First-principles data

optB86b-vdW gives 4-layer GaS with AbbA BccB CaaC AccA stacking (stacking sequence read from the bottom up, capital letters denote anions) (remark: not checked against measurements) a vacuum-aligned VBM (upper-side vacuum) of -5.907 eV and a CB edge position vs. top vacuum level of -4.110 eV.